DFT (PBE) gives a (010)-oriented surface of monoclinic Cd3Mg2SeTe4 in Cm, #8 (thickness t = 9.2 Å) an E_surf of 0.25 J/m^2. DFT (PBE) predicts that a (10-10)-oriented surface of NiAs-type CuSn (thickness t = 14.2 Å) has an E_surf of 0.74 J/m^2. DFT (PBEsol) gives a (001)-oriented surface of orthorhombic titanium dioxide in Pnma, #62 (thickness t = 9.0 Å) an E_surf of 0.78 J/m^2. Experiment gives TiO2 (rutile, P42/mnm) a mean surface energy of 2.2 J/m² (surface enthalpy). DFT (PBEsol) gives the (010) surface of Y2Sc3N5 in Immm (7.0 Å film) an E_surf of 1.17 J/m^2. PET-OMat-S (machine-learned potential) gives a (010)-oriented surface of orthorhombic W3V2Ta in Cmmm, #65 (thickness t = 4.4 Å) an E_surf of 2.74 J/m^2. r²SCAN+SOC predicts that a (10-10)-oriented surface of trigonal MoTiN2 in P-3m1, #164 (thickness t = 7.4 Å) (remark: doubtful: it includes the strain energy of another functional's geometry) has an E_surf of 2.22 J/m^2. DFT (PBEsol) predicts that a (001)-oriented surface of tetragonal scandium niobate in I4_1/a, #88 (thickness t = 5.3 Å) (remark: doubtful: it includes the strain energy of another functional's geometry) has an E_surf of 0.79 J/m^2. DFT (PBEsol) predicts that a (001)-oriented surface of B20 cobalt monosilicide in P2_13, #198 (thickness t = 6.6 Å) has an E_surf of 2.23 J/m^2. DFT (PBE) gives a (10-10)-oriented surface of hexagonal CdCu2Li in P6_3/mmc, #194 (thickness t = 3.7 Å) (remark: doubtful: it includes the strain energy of another functional's geometry) an E_surf of 1.06 J/m^2. DFT (PBE) gives the (001) surface of In2MoO6 in P42/mnm (19.3 Å film) an E_surf of 1.07 J/m^2. DFT-LDA gives a (11-20)-oriented surface of trigonal AlGaNP in P3m1, #156 (thickness t = 8.6 Å) an E_surf of 0.54 J/m^2. DFT (PBEsol) predicts that a (11-20)-oriented surface of rhombohedral SnGeSb2 in R3m, #160 (thickness t = 9.7 Å) has an E_surf of 0.39 J/m^2.